Calculated properties

RPBE at r2SCAN's lattice run on cubic scandium(III) oxide in #206, Hᵢ-F_O pair, defect charge 0, C1 point symmetry finished: d_min(H–Sc) at the defect (80-atom host supercell, 1 k-point) = 1.963 angstrom, F–Sc separation averaged over 2 neighbours of the defect's fluorine atom (80-site supercell, single-k-point sampling) = 2.196 angstrom
r2SCAN+rVV10 run on TiN(111) with a full layer of O where the next N would be and H on 1/3 of those O, band of the antisymmetric Ti-O stretch of O bonded to Si and three Ti (2 modes per cell) at the reacting site after the step O-H* + SiMe3(NMe2) → O-SiMe3* + HNMe2, simulation cell of 0.9 nm² (remark: not checked against measurements; an idealized termination; the product may have lower forms; less sure, as it couples to atoms that were held) finished: IR intensity per cell with the field normal to the surface = 0.0 km/mol
DD-RSH-CAM run on wurtzite cadmium(II) selenide, point defect Pdᵢ (remark: a lower state may be missing; spin-orbit coupling matters here, and is left out; less sure for a partly filled d or f shell; a charge may not be stable; this method missed its lab check) finished: (2+/+) double donor level above the valence band = 0.28 eV, (2+/+) double donor level below the conduction band = 1.82 eV
r²SCAN run on yttrium-doped monoclinic HfO₂ (P21/c) with a dopant cation fraction of 6.25%, compensating oxygen vacancies at a site fraction of 1.56% and the dopants filling neighboring cation planes one by one along the polar phase's c direction, Hf₃₀Y₂O₆₃ cell at its equilibrium lattice parameters (remark: not checked against measurements) finished: E − E_Pca2_1 = -52.9 meV per formula unit
HSE06-D3(BJ) run on clean AlN(10-10) slab, band of the C-H stretch of CH3 bonded to N (the 3rd highest in wavenumber of 6 such; one mode per cell) at the reacting site after the step Hf(NMe2)4 → Hf(NMe2)3* + NMe2*, simulation cell of 0.9 nm² (remark: the product may have lower forms) finished: average length of the bonds undergoing the stretching vibration = 1.091 angstrom
PW6B95-D3(BJ)//ωB97X-D3(BJ) run on the reactant complex of the gas-phase addition RuOF4 + N2H4 → Ru(NH2NH)(OH)F4, singlet (remark: not checked against measurements) finished: enthalpy at 298 K with respect to the infinitely separated reactants = -112.9 kJ/mol
HSE06 run on cubic yttrium(III) oxide in #206, point defect Pdᵢ, ground-state configuration along the migration path (remark: not checked against measurements) finished: Ω_rel for q = +2 with EF at the valence-band maximum = 10.0 Å³, relaxation volume in charge state +2 with the Fermi level at the conduction band minimum = 19.2 Å³
LAK on r2SCAN geometries run on amorphous In-Ga-Zn oxide (In:Ga:Zn = 1:2:1), O atom (neighbours Ga at 1.85 Å (which has 4 O), Ga at 2.03 Å (5 O), In at 2.21 Å (4 O); 3.55 Å from the defect) at an O vacancy with one H 3.4 Å away (charge 0; as H on metal; the missing O was bonded to 1 In, 2 Ga and 1 Zn; the metals nearest to the vacant site are In at 1.8 Å, Zn at 2.0 Å, Ga at 2.5 Å, Ga at 3.2 Å and Ga at 3.3 Å) (remark: a learned potential made the glass; this form is never the stable one in HSE06) finished: s-channel spin population in the atom's projector augmented-wave sphere = 0.004 electrons, p-orbital spin population in the atom's PAW sphere = 0.057 electrons
r2SCAN on HSE06 geometries run on beta-gallia, Li_Ga-Cl_O pair, charge +1, spin 1, on the Ga site with 4 O at a mean 1.84 Å and the O site with 3 Ga at a mean 1.91 Å, about Cs symmetry, nucleus: Ga with 4 O at 1.83 to 1.86 Å, 3.19 Å from the atom with the most spin, mean of 2 alike (remark: the isotropic part lacks core polarization; in a test radical the isotropic part was over 25% off the all-electron value) finished: ⁶⁹Ga isotropic hyperfine coupling = -13.5 MHz, axial hyperfine coupling constant b of ⁶⁹Ga (with A∥ = a + 2b) = 0.38 MHz
binary-encounter-Bethe (BEB) theory on Hartree-Fock orbitals with an ωB97M-V threshold run on gaseous Mg(OMe)2, name: dimethoxomagnesium (remark: this method missed its lab check) finished: total electron-impact ionization cross section at the peak = 11.8 Å²
r2SCAN on HSE06 geometries run on hexagonal boron nitride, Si_B-B_N pair, at the measured lattice, charge 0, spin 1/2, about Cs symmetry, nucleus: Si with 2 N at 1.66 Å and 1 B at 1.76 Å, part of the defect, 1.76 Å from the atom with the most spin finished: spin density integrated over the atom's Voronoi cell = 0.113 electrons
r2SCAN+rVV10//rev-vdW-DF2 run on solid Os(cod)(C6H4F2) (C6H4F2 has SMILES Fc1ccc(F)cc1), molecular crystal, sp. gr. P212121, primitive cell with 4 formula units, hypothetical packing borrowed from the Ru analogue (remark: the same calculation in rev-vdW-DF2 missed its lab check on differences between like compounds) finished: static energy of sublimation ΔE_sub, phonons and molecular vibrations excluded = 115.0 kJ/mol, estimated sublimation enthalpy ΔH_sub at 298 K (static ΔE_sub − 2RT) = 110.1 kJ/mol
HSE06 run on argutite (germanium oxide), point defect Pd_Ge, charge -1, spin 1/2, about C2h symmetry, nucleus: Ge with 6 O at 1.80 to 1.92 Å, 3.47 Å from the atom with the most spin, mean of 4 alike finished: nuclear quadrupole coupling constant CQ of ⁷³Ge = 36.6 MHz, quadrupolar asymmetry parameter ηQ = 0.40, spin density integrated over the atom's Voronoi cell = 0.003 electrons, net s-electron spin within the atom's projector augmented-wave sphere = 0.002 electrons, p-orbital spin population in the atom's PAW sphere = 0.002 electrons, d-orbital spin population in the atom's PAW sphere = 0.001 electrons
PBEsol run on Rh in Fm-3m, randomly placed Ga atoms on Rh sites, 2.9 per 100 lattice sites finished: density of states at the Fermi level = 1.2 states/(eV atom)
r²SCAN run on a-InZnO (In:Zn = 1:2), O atom (bonded to 2 In and 2 Zn; 3.83 Å from the defect) at interstitial H (charge -1; as a hydroxyl; nearest metals Zn at 2.7 Å, In at 2.7 Å, Zn at 2.8 Å, Zn at 3.1 Å and Zn at 3.1 Å) (remark: such values missed their lab check; a learned potential made the glass; it may ionize in a larger cell; metals trap two of the electrons, and in HSE06 such forms are almost never as stable as charge +1; includes a lasting rearrangement of the glass) finished: electric quadrupole coupling constant C_Q of the O-17 nucleus = 2.88 MHz, ηQ = 0.31
HSE06 on r2SCAN geometries run on 3C-SiC (F-43m) with Cd on 6.25% of the Si sites (3.0×10²¹ cm⁻³), periodic array of neutral dopants, at the undoped r2SCAN lattice, no spin-orbit coupling (remark: not checked against measurements; its carriers are neither clearly free nor bound; the valence band edge is ill-defined) finished: calculated center energy of the second-lowest minority-spin in-gap band relative to Ev = 1.02 eV, calculated E_bottom of the second-lowest minority-spin in-gap impurity band measured from the VBM = 0.86 eV, calculated top of the second-lowest minority-spin impurity band in the gap above the valence band edge = 1.24 eV, occupation of the second-lowest minority-spin in-gap impurity band = 3 %, Cd weight of the second-lowest minority-spin in-gap impurity band = 19 %, share of the second-lowest minority-spin intragap impurity band carried by the host atoms adjacent to the Cd dopant = 40 %
r2SCAN+rVV10 run on ZrO₂:La,V (9.38 and 9.38 cat%, respectively) in the monoclinic P21/c phase, stress-free, Zr₂₆La₃V₃O₆₄ SQS supercell, one configuration finished: monoclinic angle β = 97.3 °, crystal volume per cation-sublattice site = 35.92 Å³
r²SCAN run on niobium diboride (NbB₂) in #191, point defect Oᵢ, P_H₂O = P_H₂ = 1 bar, solid solution only, compounds not considered (remark: not checked against measurements; the real crystal is probably full of vacancies, unlike this ideal one) finished: log₁₀ ceq (dissolved O atoms per host atom, T = 100 °C) = -56.2, log₁₀ ceq (dissolved O atoms per host atom, T = 400 °C) = -32.1, log₁₀ ceq (dissolved O atoms per host atom, T = 800 °C) = -20.8
r²SCAN run on extra Y atom in organosilicate low-k glass (SiCOH) with one methyl group bonded to each Si, charge state q = +2, lowest-energy site per supercell, averaged over supercells (remark: the glass is a bond-switching model) finished: Y Bader charge = 1.75 e, net spin magnetization = 1 μ_B
PBEsol on HSE06 geometries run on ferroelectric orthorhombic hafnium dioxide, Zr_Hf-N_O pair, charge 0, spin 1/2, on the O site with 3 Hf at a mean 2.10 Å, about C1 symmetry, nucleus: Hf with 6 O at 2.04 to 2.26 Å and 1 N at 2.18 Å, 2.18 Å from the atom with the most spin (remark: the electron may be partly the host's own; the isotropic part lacks core polarization) finished: Hf-177 isotropic HFCC = -17.3 MHz, dipolar ¹⁷⁷Hf hyperfine coupling constant T (A∥ = a_iso + 2T) = -0.31 MHz
r2SCAN+rVV10 run on one C atom on free-standing graphene with a divacancy whose 4 rim atoms are replaced by N and O in turn (remark: not checked against measurements; roughly relaxed, and needn't be a minimum or a saddle) finished: energy at the narrowest point of the widest pore, relative to the free atom = -1.46 eV
r2SCAN ΔSCF on HSE06 geometries run on monoclinic HfO2(001) on amorphous SiO2, O atom (bonded to 1 Si at 1.62 Å and 2 Hf at 2.19 to 2.23 Å; 2.3 Å from the defect's centre; at the interface) at an O vacancy (charge +1; spin moment 1 μB; 0.7 Å into the monoclinic HfO2 from the interface) in a stack (remark: atoms' shifts narrowly missed their lab check; one small model of the interface; the mean of any spin-split line) finished: O 1s core-level shift (CLS) referenced to the mean binding energy within the m-HfO₂ in the absence of the defect = 1.47 eV
r²SCAN run on ordered Ga₀.₂₅Al₀.₇₅P in #215, point defect Rh_Ga, alloy with ordered site occupancies (remark: the spin is unsure) finished: unpaired-spin count for q = +2 = 0.0, unpaired-spin count for q = +1 = 1, unpaired-spin count for q = -1 = 3, local magnetic moment on the Rh atom in charge state +1, within its PAW sphere = 0.39 μ_B, local magnetic moment on the Rh atom in charge state -1, within its PAW sphere = 1.37 μ_B
r2SCAN+rVV10 run on 4H-SiC(11-20) with 3.7 HCl nm⁻² adsorbed on the initially clean surface, cell area 1.07 nm² finished: mean Bader charge per added chlorine atom bonded to 1 Si = -0.79 e, d_Cl-Si (avg.), added Cl bound to 1 Si = 2.078 angstrom